DFT results

When IrGe (F-43m) is calculated with SCAN (remark: doubtful: it includes the strain energy of another functional's geometry), the ΔE relative to Pnma is 524.5 meV per atom.